Simulation summary

| Compound | System | Functional | Remark | Result |
|---|---|---|---|---|
| AlN:Be,Hf (8.33 and 8.33 cat%, respectively), layered hexagonal structure with the layers fixed flat | stress-free, one quasi-random Al40Be4Hf4N48 cell | r²SCAN | not checked against measurements | a-axis lattice parameter 3.301 angstrom; c-axis lattice constant 4.241 angstrom |
| layered hexagonal (held flat) ZnO with Na on 8.33% of the cation sites and Sc on 8.33% of the cation sites | stress-free, one quasi-random Zn40Na4Sc4O48 cell | PBEsol | not checked against measurements | a-axis lattice parameter 3.461 angstrom; c-axis lattice constant 4.472 angstrom |
| polar orthorhombic HfO$_2$ (space group 29) with cation-site Ho at 12.5% and compensating O vacancies on 3.12% of the O sublattice | stress-free, one quasi-random Hf28Ho4O62 cell | HSE06 | not checked against measurements | a-axis lattice parameter 5.260 angstrom; b-axis lattice parameter 5.073 angstrom; c-axis lattice constant 5.124 angstrom |
| GaN:Mg,Hf (8.33 and 8.33 cat%, respectively), layered hexagonal structure with the layers fixed flat | clamped to the wurtzite phase's (0001) plane at +2% biaxial strain, one quasi-random Ga40Mg4Hf4N48 cell | PBEsol | not checked against measurements | a-axis lattice parameter 3.298 angstrom; c-axis lattice constant 4.803 angstrom |
| Zn-Sn co-doped wurtzite GaN with 25% Zn and 25% Sn on the cation sites | stress-free, one quasi-random Ga24Zn12Sn12N48 cell | HSE06 | not checked against measurements | a-axis lattice parameter 3.285 angstrom; c-axis lattice constant 5.320 angstrom |